Computed values

orthorhombic Cd2Zn3S2Se3 (space group Imm2, orthorhombic) / r²SCAN / electron effective mass: 0.14 m_0
orthorhombic GaAlS3 (space group Cmc21, orthorhombic), two-dimensional structure, layer count 1 / rVV10 / electron effective mass: 0.37 m_0